| Formula | Method | Remark | Result |
|---|---|---|---|
| PdSb₂(110) (Pa3̄) deposited on Cu₂HgGeS₄(110) (I4̄2m) | r²SCAN+rVV10 | this method failed a lab check: work of separation | work per unit area to separate the interface into two free surfaces 1.01 J m-2 |
| Cu₁₅Si₄(100) (I4̄3d) deposited on Ba₂SnO₄(001) (I4/mmm) | r²SCAN+rVV10 | - | shortest interfacial contact distance 1.71 angstrom; interface dipole 3.60 eV |
| Al₂O₃ with a crystalline Re₃Zn metal gate | r²SCAN with HSE06 band edges | a learned potential made the glass; doubtful | Schottky barrier to the valence band 3.825 eV |
| GeTe(100) (Fm3̄m) deposited on SrCaGe(100) (Pnma) | r²SCAN+rVV10 | - | work per unit area to separate the interface into two free surfaces 1.11 J m-2; shortest interfacial contact distance 2.36 angstrom; interface dipole 2.00 eV |
| Ca₂SnO₄(010) (Pbam) grown on KN₃(112) (I4/mcm) | r²SCAN+rVV10 with HSE06 band edges | - | valence band offset of the film with respect to the substrate -0.07 eV; conduction band offset of the film with respect to the substrate -1.12 eV |
| HfO₂ with a NiRu metal gate | r²SCAN with HSE06 band edges | a learned potential made the glass; doubtful | Schottky barrier to the valence band 3.494 eV |
| BaAu₂O₄(100) (I4₁/a) grown on NaO(0001) (P6̄2m) | r²SCAN+rVV10 with HSE06 band edges | - | valence band offset of the film with respect to the substrate -0.18 eV; conduction band offset of the film with respect to the substrate -1.15 eV |
| AlN(0001̄) covered by HfGa₂ | r2SCAN | - | γ_int 1.99 J m-2 |
| Fdd2 Au2O3(010) on R-3 CaSnF6(01-12) | r²SCAN+rVV10 | - | work per unit area to separate the interface into two free surfaces 0.79 J m-2; shortest interfacial contact distance 2.06 angstrom; interface dipole -0.67 eV |
| ZnTe(110) (F4̄3m) grown on RbDyO₂(101̄4) (R3̄m) | r²SCAN+rVV10 with HSE06 band edges | 4f levels left out | valence band offset of the film with respect to the substrate 1.18 eV; conduction band offset of the film with respect to the substrate -1.82 eV |
| Nb(110) on top of Si-ended La₂SiO₅(010) | r²SCAN+rVV10 with HSE06 band edges | - | Schottky barrier to the conduction band 1.57 eV |
| TbTe(100) (Fm3̄m) deposited on Ag₂F(011̄1) (P3̄m1) | r²SCAN+rVV10 | - | work per unit area to separate the interface into two free surfaces 2.07 J m-2; shortest interfacial contact distance 2.00 angstrom; Φ(film) − Φ(substrate) -1.31 eV |
| ScCu2Ga on H-terminated diamond(111) | r2SCAN | - | γ_int 0.46 J m-2 |
| Ba₂NF(101̄4) (R3̄m) grown on Cu₂ZnSnSe₄(001) (I4̄) | r²SCAN+rVV10 with HSE06 band edges | - | valence band offset of the film with respect to the substrate -0.46 eV; conduction band offset of the film with respect to the substrate 0.61 eV |
| InGaAs₂(112) (P4̄m2) [zincblende (110)] grown on AlGaAs₂(112) (P4̄m2) [zincblende (110)], fit 2 | HSE06 | not checked against measurements | valence band offset of the film with respect to the substrate 0.38 eV; conduction band offset of the film with respect to the substrate -0.80 eV |
| Nb(110) on top of CuAlO₂(011̄2) | r²SCAN+rVV10 | - | metal–substrate distance 1.85 angstrom |